Computed values

With PBEsol ΔSCF on r²SCAN+rVV10 geometries, we obtain for a surface Pd atom (bonded to 9 Pd, and to C of the adsorbate; 0.2 Å above the adsorbate-free surface's top heavy atom) beside intact adsorbed Mo(CO)6 on bare Pd(111) (coverage 0.95 per nm²) (remark: its lab check passed, but had no case like this; at best metastable, as a reacted form is lower) a Pd 3d5/2 core-level binding energy relative to EF (calibrated against one experimental peak) of 335.40 eV and a Pd 3d5/2 BE shift from the substrate signal of 0.32 eV.